Calculated properties

hydrogenated amorphous silicon carbonitride (SiCN:H) with 39% H (modelled as Si36N22C28H54), reaction Si-C + H2O → Si-OH + H-C of one molecule with one Si-C bond, at one 1.91 Å bond picked for a low transition state, with the attacked Si bonded to 1 N and 3 C, and the leaving C to 4 Si at angles of 99°, 102° and 108° to the bond, in the product
functional: r²SCAN+rVV10
remark: the glass is a bond-switching model
internuclear distance r between the attacked silicon and the leaving carbon: 3.35 Å
distance from the molecule-derived O to the attacked Si site: 1.62 Å
O(molecule)–H(transferred) distance: 2.34 Å
d(C_leaving–H_transferred): 1.09 Å